Calculated properties

| Formula | Symmetry | Theory | Result |
|---|---|---|---|
| BiCdKNaSbZn | P3m1 | mTASK | density of states within about 0.2 eV of the Fermi level 0.038 states/eV per atom |
| Cu<sub>2</sub>GaPtSc<sub>4</sub> | R-3m | r²SCAN | density of states within about 0.2 eV of the Fermi level 0.653 states/eV per atom; shear modulus (Hill average) 46.39 GPa; Young's modulus (Hill average) 121.4 GPa; elastic constant C11 173.9 GPa; elastic constant C12 78.84 GPa; elastic constant C13 63.11 GPa |